Computed values

BaAu2 (P6/mmm), (11-20) surface, 4.8 Å film
functional: DFT-PBEsol
E_vac − EF: 4.0 eV

tellurium, thin film exposing the (10-11) face, thickness of about 15 Å, with substitution of the outermost Te by S
functional: DFT-PBE
E_vac − EF: 5.9 eV

rocksalt zirconium(III) nitride (Fm-3m, cubic), (0 0 1) surface, thickness t = 11.5 Å
functional: DFT-PBE
E_vac − EF: 2.4 eV
experiment: ZrN (Fm-3m): work function = 3.9 eV

WMoSi4 (Cmmm, orthorhombic), (1 0 0) surface, thickness t = 9.1 Å
functional: DFT-PBEsol
E_vac − EF: 4.4 eV

AlB2-type hafnium diboride (P6/mmm, hexagonal), (11-20) surface, thickness t = 6.3 Å
functional: vdW-DF
E_vac − EF: 4.1 eV
experiment: HfB2 (P6/mmm): work function = 3.54 eV (extrapolated to 0 K from linear high-temperature dependence)

rocksalt nickel monohydride, (0 0 1) surface, thickness t = 5.5 Å
functional: DFT-PBE
E_vac − EF: 4.6 eV

palladium monotelluride, thin film exposing the (11-20) face, thickness of about 10 Å, with substitution of the outermost Pd by Pt
functional: DFT (LDA)
E_vac − EF: 5.1 eV

AuGa, thin film exposing the (001) face, thickness ≈ 9 Å
functional: DFT (LDA)
E_vac − EF: 4.5 eV

Co5Ge2Si3 (C2/m, monoclinic), (1 0 0) surface, thickness t = 17.9 Å
functional: DFT-PBEsol
E_vac − EF: 4.8 eV

tetragonal palladium difluoride, (1 0 0) surface, thickness t = 7.2 Å
functional: vdW-DF-cx
E_vac − EF: 6.6 eV

BeHg2Zn (P21, monoclinic), (0 0 1) surface, thickness t = 12.6 Å
functional: PBE+D3(BJ)
E_vac − EF: 4.3 eV

Nb2AsP (Imm2, orthorhombic), (1 0 0) surface, thickness t = 6.8 Å
functional: DFT-PBE
E_vac − EF: 4.6 eV

titanium(III) nitride, (0 0 1) surface, thickness t = 10.5 Å
functional: DFT-PBE
E_vac − EF: 2.9 eV
experiment: TiN (Fm-3m): work function = 3.75 eV

TiPdSi2 (Pmn21, orthorhombic), (1 0 0) surface, thickness t = 5.9 Å
functional: DFT-PBEsol
E_vac − EF: 4.6 eV

BiTaSe4 (Cm, monoclinic), two-dimensional (2D) nanosheet, 2 layers thick
functional: DFT-PBE
E_vac − EF: 5.6 eV

Hf2ZrC3 (Immm, orthorhombic), (0 0 1) surface, thickness t = 14.9 Å
functional: DFT-PBE
E_vac − EF: 3.6 eV